HSE06 on r²SCAN+rVV10 geometries predicts that an unsupported (100) nanosheet comprising 6 cationic layers of orthorhombic Pbcn-ZrO₂ (Miller indices referred to a 5.0 × 5.6 × 5.2 Å cell, under -1.5% biaxial strain, clean surfaces) (remark: not checked against measurements; the Pbcn crystal isn't quite a minimum; the film left that phase as it relaxed, and what it became depends on the search; the k-mesh can miss a band edge) has an ionisation potential averaged over the two faces of 8.39 eV, an electron affinity E_vac − EC (avg. of both sides) of 3.38 eV and a calculated energy gap (counting any surface states) of 5.00 eV. r²SCAN+rVV10 gives a free-standing (100) film of 4 cation layers cut from tetragonal (P42/nmc) Hf0.5Zr0.5O2 (indexed on a 3.6 × 3.6 × 5.2 Å cell, Hf and Zr in alternate planes, bare) (remark: not checked against measurements; the film left that phase as it relaxed, and what it became depends on the search; the k-mesh can miss a band edge) an ionisation potential averaged over the two faces of 6.10 eV, an electron affinity E_vac − EC (avg. of both sides) of 2.07 eV and a calculated energy gap (counting any surface states) of 4.03 eV. r²SCAN+rVV10 predicts that the 5-cation-layer unsupported (110) slab of polar Pmn2_1 HfO₂ (Miller indices referred to a 3.4 × 5.1 × 3.8 Å cell, under -3% biaxial strain, clean surfaces) (remark: not checked against measurements; the k-mesh can miss a band edge) has an ionisation potential averaged over the two faces of 7.26 eV, an electron affinity E_vac − EC (avg. of both sides) of 2.81 eV and a calculated energy gap (counting any surface states) of 4.45 eV.